Crystal; Space group; Case; Theory; Remark; Substitutional energy [eV]
Ca3GaO; #221; In_Ga center, substitution level 1/8; r2SCAN meta-GGA; -; -0.27
HfZr2SnS8; #156; Br_S center (site 1 of 8), substitution level 1/24; MACE-MPA-0+D3(BJ) (machine-learned potential); -; -0.06
BaScTe3; #2; Lu_Sc center, substitution level 1/6; DFT (PBEsol); -; -0.18
MgCd3Se2Te2; P3m1; Cl substituting for Se (site 1 of 4), 1 in 12; HSE06 hybrid DFT; doubtful: it includes the strain energy of another functional's geometry; 0.80
SrPt6Ga4; P-6m2; Hg substituting for Ga (9-fold site), 1 in 12; DFT (PBEsol); -; 2.54
LaY5N6; #12; Sc_Y center (site 2 of 3), substitution level 1/20; HSE06 hybrid DFT; -; 0.12
Pd2TlSe3; #164; Cu_Pd center (6-fold site), substitution level 1/12; DFT (PBEsol); doubtful: it relaxed to a cell whose proportions differ from the given one's by over 8%; 0.81
Hf3Fe2Ni; #123; Pt_Ni center, substitution level 1/4; OFR2; doubtful: it includes the strain energy of another functional's geometry; -1.09
Y2PdCuAl4; #38; Zn_Al center (12-fold site), substitution level 1/16; DFT (PBEsol); -; 0.37
Pd7SnP2; Fmmm; Au substituting for Pd (12-fold site), 1 in 21; optPBE-vdW; -; 0.80
orthorhombic beryllium silicon nitride; -; Rh_Si center, substitution level 1/8; r²SCAN+D3(BJ); -; 7.65
Cu4In3AlSe8; #1; Hg_In center (site 1 of 3), substitution level 1/6; HSE06 hybrid DFT; -; 1.70
V3CoNi2Si3; P3m1; As substituting for Si (site 2 of 3), 1 in 12; mBEEF; doubtful: it includes the strain energy of another functional's geometry; -0.95
In3B3P5As; #156; Ge_In center (site 2 of 3), substitution level 1/9; DFT (PBEsol); -; 0.08
BaPd2Sb2; #129; As_Sb center (4-fold site), substitution level 1/12; r²SCAN+SOC; doubtful: it includes the strain energy of another functional's geometry; 0.09
L12 TaRh3; Pm-3m; Mg substituting for Ta, 1 in 8; r²SCAN+SOC; -; 1.46
Mg3Cd2HgS6; P3m1; Ga substituting for Hg, 1 in 4; HSE06 hybrid DFT; doubtful: it includes the strain energy of another functional's geometry; -0.15
silver aluminate; #194; Pb_Ag center, substitution level 1/8; DFT (PBEsol); -; 0.31
PuRh3; #221; Ni_Rh center, substitution level 1/24; DFT (PBEsol); doubtful: the cells may be in different spin or electronic states, so their differences needn't come from the stated change; -8.02
TaTi2O6; #136; F_O center (site 1 of 2), substitution level 1/24; HSE06 hybrid DFT; doubtful: it includes the strain energy of another functional's geometry; -0.46
Ca5GaGe2; #140; In_Ga center, substitution level 1/4; r²SCAN+SOC; doubtful: it includes the strain energy of another functional's geometry; -0.34
Mg2Cu3Ge; #194; Ni_Cu center, substitution level 1/18; HSE06 hybrid DFT; doubtful: it includes the strain energy of another functional's geometry; -0.32
Hf5Si3; P63/mcm; Cu substituting for Si, 1 in 12; DFT (PBEsol); doubtful; 1.99
L12 Pt3In; Pm-3m; Mg substituting for In, 1 in 8; TM; doubtful: it includes the strain energy of another functional's geometry; -0.42
MnAl6; Cmcm; Li substituting for Al (site 1 of 3), 1 in 24; PET-OMAD-S (machine-learned potential); -; 0.45
In8P4As3Sb; P3m1; S substituting for As (site 3 of 3), 1 in 9; mBEEF; doubtful: it includes the strain energy of another functional's geometry; 0.28
La8As5P; #82; Zr_La center (9-fold site), substitution level 1/16; HSE06 hybrid DFT; doubtful; 1.27
FrAu3Se2; P-3m1; S substituting for Se, 1 in 12; r2SCAN meta-GGA; -; -0.13
Sn6GeSi9; #8; Pb_Si center (site 8 of 9), substitution level 1/27; r²SCAN+rVV10; -; 0.32
gamma′-Ni3Al; Pm-3m; Mg substituting for Ni, 1 in 24; DFT-LDA; doubtful: it includes the strain energy of another functional's geometry; 0.50
Lu2Au2In; #127; Zn_Au center, substitution level 1/12; r2SCAN meta-GGA; -; 1.03
trirutile MgBi2O6; -; N_O center (site 1 of 2), substitution level 1/24; r2SCAN meta-GGA; -; 4.32